1. Ba2 Sr1 Zn1 (P4mm, No. 99): DFT-r2SCAN resistivity–mean free path product in the basal plane 21.93 10⁻¹⁶ Ω m², bulk resistivity × MFP, c direction 18.45 10⁻¹⁶ Ω m²
2. Co1 Pd5 (P-62m, No. 189): SevenNet-0 (machine-learned potential) average volume per atom 15 A^3/atom
3. Ca1 Ge1 Rh3 Sn1 (P-6m2, No. 187): DFT-HSE06 average volume per atom 18 A^3/atom
4. Al1 O8 V2 Y1 (I-4, No. 82): SevenNet-0 (machine-learned potential) lowest zone-centre optic mode frequency (negative when imaginary) -180.6 cm-1
5. R-Nb2O5 (C2/m), -3% uniaxial strain along [001]: DFT-HSE06 (remark: without LO-TO splitting) highest-frequency Γ mode without LO–TO splitting 830 cm-1; vs lab value: unstrained Nb2O5 (N, C2/m): highest zone-centre phonon = 995 cm⁻¹ (298 K)
6. S2 Sc2 Te1 (Cc, No. 9): DFT-r2SCAN mean nearest-neighbour (NN) distance of sulfur for a coordination number of 4 2.637 Å, mean nearest-neighbour (NN) distance of tellurium for a coordination number of 4 2.856 Å
7. SrCuAs (P63/mmc): HISS lowest zone-centre optic mode frequency (negative when imaginary) 81.60 cm-1
8. Al2 Br1 I1 S2 (Cm, No. 8), +1.2% [010]/[100] shear strain: PET-OMat-S+D3(BJ) (machine-learned potential) (remark: without LO-TO splitting) highest-frequency Γ mode without LO–TO splitting 481 cm-1
9. CSi3 (P3m1): DFT-r2SCAN lowest zone-centre optic mode frequency (negative when imaginary) 79.26 cm-1
10. Au1 Cl1 I2 Li4 (P2/m, No. 10): PBEsol+D3 heat of formation -1.3 eV/atom
11. Ga2Se2Te (R-3m): r2SCAN+rVV10 (remark: without LO-TO splitting) highest-frequency Γ mode without LO–TO splitting 236 cm-1
12. 4Hb-tantalum disulphide, biaxially strained by +1% in the (0001) plane: r2SCAN+D3(BJ) N(E) within ~0.4 eV of EF 0.529 states/eV per atom, ΔE vs. the undeformed cell 2.996 meV per atom, mean in-plane stress (negative in compression) 2.444 GPa
13. Cd1 Hg4 Se3 Te2 (Imm2, No. 44), biaxially strained by +1.6% in the (001) plane, cell otherwise fixed: r2SCAN+rVV10 ΔE vs. the undeformed cell 4.944 meV per atom, mean in-plane stress (negative in compression) 1.531 GPa
14. Se4 Sn1 Zr1 (I-4, No. 82), keeping the SnGeSe4 lattice: DD-r2SCANH computed bandgap energy 2.1 eV
15. ilmenite-type magnesium titanium trioxide, biaxially strained by +2% in the (11-20) plane: DFT-r2SCAN computed bandgap energy 3.9 eV; vs lab value: unstrained MgTiO3 (R-3): band gap = 3.7 eV (298 K)
16. Ca3 Lu2 Ni6 Y1 (Cmmm, No. 65), keeping the Ca3YLu2Rh6 lattice: DFT-r2SCAN N(E) within ~0.4 eV of EF 0.594 states/eV per atom
17. Ag1 Al2 Ba1 Zn1 (Imm2, No. 44): DFT-PBEsol ρ 5.392 g cm⁻³, mean nearest-neighbour (NN) spacing 2.802 Å, lattice constant a 4.563 Å, cell length b 4.581 Å, lattice constant c 10.74 Å, mean bond length between the Ba site and its 16 nearest neighbours 3.508 Å
18. Fe3 Ge3 Hf1 Ru3 Ti2 (Imm2, No. 44): DFT-PBEsol heat of formation -0.6 eV/atom
19. Au1 Ni2 Pd1 Sn8 (I4/mmm, No. 139): DFT-r2SCAN ρ 8.623 g cm⁻³, mean nearest-neighbour (NN) spacing 2.746 Å, lattice constant a 6.362 Å, lattice constant c 13.04 Å, mean nearest-neighbour (NN) distance of palladium for a coordination number of 8 2.803 Å, mean nearest-neighbour (NN) distance of gold for a coordination number of 8 2.852 Å
20. Al1 Ga2 Sb3 (P31m, No. 157): PET-OMat-S (machine-learned potential) mean κ_lat (T = 300 K) 22.88 W/m-K, in-plane (⊥ c) lattice thermal conductivity at 300 K 21.74 W/m-K, lattice thermal conductivity parallel to c (300 K) 25.16 W/m-K, average κL at 300 K (isotopically pure) 23.23 W/m-K
21. Al1 Ga3 N3 P1 (Pm, No. 6), -1.6% axial strain in the [100] direction: DFT-PBEsol lowest zone-centre optic mode frequency (negative when imaginary) 87.72 cm-1
22. Ca2 Na1 O1 Sb1 (P4/mmm, No. 123): DFT-PBEsol (remark: without LO-TO splitting) highest-frequency Γ mode without LO–TO splitting 361 cm-1
23. Cu1 Ti3 (Pm-3n, No. 223): DFT-HSE06 lowest zone-centre optic mode frequency (negative when imaginary) 124.5 cm-1
24. InAlB2P4 (Pm): DFT-r2SCAN ρ 3.482 g cm⁻³, mean nearest-neighbour (NN) spacing 2.104 Å, lattice constant a 6.226 Å, cell length b 3.596 Å, lattice constant c 6.458 Å, angle between the a and c axes of the conventional cell 108.7 degrees